Computed values

The (010) surface of TaRh2 [Cmmm] (6.0 Å film) was studied in rev-vdW-DF2, where its DOS within ~0.2 eV of EF equals 0.645 states/eV per atom.
the Zn₄S₃Te (112̄0) surface [R3m, no. 160] (3.9 Å film) was studied in r²SCAN, where its electron affinity (EA) equals 2.89 eV.
The (110) surface of SnPtO4 [I41md] (4.6 Å film) was studied in HSE, where its mean nearest-neighbor separation equals 1.958 Å, its film thickness measured between the outermost atomic centers equals 4.295 Å and its minimum nearest-neighbour distance equals 1.939 Å.
Within GGA-PBEsol, a substitutional Pb impurity at the Tl site (Pb_Tl) (site 1 of 2) in KNaTl₂O₂ [Cm, no. 8] (1 in 12) is found to have a substitutional energy of 0.25 eV.
Within GGA-PBEsol, MoRhP [Pnma, no. 62] is found to have a cell volume per atom of 13.3 A^3/atom.
Within PET-MAD-S 1.6 (machine-learned potential), Sn₂Ge₈Se₃S₃Te₄ [Amm2, no. 38] is found to have a highest Γ-point phonon frequency of the simulation cell of 259.2 cm-1.
the SrPtAuSn₂ (100) surface [P4/nmm, no. 129] (4.7 Å film) was studied in GGA-PBEsol, where its DOS within ~0.2 eV of EF equals 0.518 states/eV per atom.
SrCa7 [Fm-3m] was studied in WC, where its DOS within ~0.4 eV of EF equals 1.241 states/eV per atom.